InTeS (010) surface in P2₁/c, 10.4 Å film
functional: HSE06
remark: doubtful: it includes the strain energy of another functional's geometry
E_surf: 0.2 J/m^2

CsRb₂MgBr₅ (100) surface in Immm, 5.2 Å film
functional: PBEsol
E_surf: 0.1 J/m^2